DFT results

Crystal & Theory & Remark & Electronic energy change of the reaction, ΔE [eV] & Reaction free energy ΔG(T = 200 °C, p_i = 1 bar for each gas) [eV] & Reaction free energy ΔG(T = 300 °C, p_i = 1 bar for each gas) [eV] & Reaction free energy ΔG(T = 400 °C, p_i = 1 bar for each gas) [eV] \\
\hline
the reaction 13/6 [Al(N(CH3)2)3]2(g) + ZrCl4(g) → ZrAl3(s) + 4/3 AlCl3(g) + 13 CH3NCH2(g) + 13/2 H2(g) & rev-vdW-DF2 & this method missed its lab check, putting depositions too far uphill & 22.46 & 6.87 & 4.13 & 1.39 \\